1. MgZrPdCd [F-43m]: r²SCAN heat of formation -0.4 eV atom⁻¹
2. MgYRh2Ge2 [P-3m1]: r²SCAN heat of formation -0.8 eV atom⁻¹
3. Ni3Pt5Si4 [I-42m], I-42m order with 58% unlike pairs: PET-OMat-S (machine-learned potential) heat of formation -0.6 eV atom⁻¹
4. TiFeIr6 [P-6m2]: OFR2 (remark: not the ground state) heat of formation -0.4 eV atom⁻¹
5. CaMgZr2O6 [Pmn21]: HSE06 (remark: doubtful: it includes the strain energy of another functional's geometry) heat of formation -3.3 eV atom⁻¹
6. Ca3In2O5Se [P4/mmm]: PBEsol heat of formation -2.0 eV atom⁻¹
7. InAl5N5Sb [P3m1]: r2SCAN+rVV10 heat of formation -1.3 eV atom⁻¹
8. CdHg3PbSe5 [Imm2]: PBEsol heat of formation -0.3 eV atom⁻¹
9. PtCo5Ni4 [P3m1]: TM (remark: doubtful: it includes the strain energy of another functional's geometry) heat of formation 0.1 eV atom⁻¹
10. TiMo5 [Cmmm]: RPA@r2SCAN heat of formation -0.1 eV atom⁻¹
11. rock-salt scandium bismuthide [Fm-3m]: HSE06 (remark: doubtful: it includes the strain energy of another functional's geometry) heat of formation -0.9 eV atom⁻¹
12. Eu2O2S [P-3m1]: PBEsol heat of formation -2.8 eV atom⁻¹